Calculated properties

Compound  Space group  System  Functional  Remark  Result
amorphous La2O3  -  reaction La-O + NH3 → La-NH2 + H-O of one molecule with one La-O bond, mean over 3 typical bonds  r2SCAN+rVV10  this method missed its lab check on reaction energies; a learned potential made the glass; the search is unsure in glasses with a metal; at some sites the attacked bond doesn't fully break; at some sites it includes a lasting rearrangement of the glass  overall reaction energy from the free gas molecule and guest-free glass to the product (negative if downhill) 0.20 eV
the product complex of the gas-phase ligand exchange TiF4 + SnCl4 → TiClF3 + SnCl3F  -  singlet  ωB97X-D3(BJ)  -  Sn–F distance (bond formed in the reaction) 1.98 Å; Mayer bond order of the Sn–F bond formed in the reaction 0.55
fluorine-containing Σ = 7 (321)[-111] symmetrical tilt boundary in face-centred cubic Ir  -  solute in place of Ir, solute density per area 3.62 nm⁻²  r2SCAN + Landauer transport  this method missed its lab check on pure metals' clean boundaries; the solute changed the boundary's structure; may not be converged  solute contribution to the specific grain boundary resistance 0.119 fΩ m²; RA 0.874 fΩ m²; mean probability of electron backscattering at the interface 63.7 %; Landauer–Büttiker conductance per unit area 0.7283 ×10¹⁵ S/m²
β-Si3N4(0001) functionalized with NH2 at 6.0/nm² and NH at 6.0/nm²  -  band of the twist of CH2 bonded to two C (mixed with the twist of CH2 bonded to C and Si; one mode per cell) at the reacting site after the step N-H* + Si(nPr)(OMe)3 → N-Si(nPr)(OMe)2* + MeOH, simulation cell of 1.5 nm²  r2SCAN+rVV10  such values missed their lab check in r2SCAN+rVV10; the product may have lower forms  ν̃_harm 1328 cm-1; harmonic wavenumber with deuterium substituted for hydrogen 974 cm-1
3C-SiC  -  O_C-C_Si, 3C structure, defect charge +1, electron spin 1/2, nearly C3v-symmetric  DD-PBE0 on HSE06 geometries  -  spin population summed over all C atoms 0.55 electrons; spin population summed over all O atoms 0.01 electrons; spin population summed over all Si atoms 0.43 electrons
gas-phase ligand exchange Pt(acac)2 + Al(CH3)2Cl → Pt(acac)Cl + Al(acac)(CH3)2  -  acac: acetylacetonate  ωB97X-D3(BJ)  -  molar entropy of the transition structure for elementary step 2 of 2 on the singlet PES relative to the separated reactants (298 K, 1 bar) -193.0 J/(mol K); vibrational zero-point term in H(TS) − H(separated reactants) for elementary step 2 of 2 along the singlet route 3.7 kJ mol⁻¹
Cu2Al3  P-3m1, #164  antisite disorder, long-range order parameter S = 0.75, with 1 fully ordered and 0 fully disordered, static lattice, directionally averaged  r2SCAN + Kubo-Greenwood on PBEsol geometries  not checked against measurements; a cell changed shape, which a film might not allow  residual resistivity ρ0 40.2 μΩ-cm
a-InGaZnO4 at a low density of 5.24 g/cm³  -  O atom (neighbours Ga at 1.83 Å (which has 3 O), Ga at 1.84 Å (4 O), Zn at 2.03 Å (4 O); 3.08 Å from the defect) at an O vacancy holding one H (charge 0; as H on metal; the missing O was bonded to 1 In, 1 Ga and 1 Zn; nearest metals In at 1.5 Å, Ga at 1.8 Å, Zn at 2.2 Å, Zn at 3.4 Å and Zn at 3.5 Å)  r²SCAN  not checked against measurements; a learned potential made the glass; this form is never the stable one in HSE06  ¹⁷O Fermi contact term -80.0 MHz; ¹⁷O HFC tensor principal value of least magnitude -69.0 MHz; intermediate-magnitude ¹⁷O A-tensor principal component -70.0 MHz; principal ¹⁷O HFCC (largest in magnitude) -101 MHz